DFT results

HSE predicts that CaAl2P2 in P63/mmc has a theoretical energy band gap of 0.84 eV.

HSE06+D3 predicts that Sb2S2ICl in Pmc21 has a theoretical energy band gap of 2.31 eV.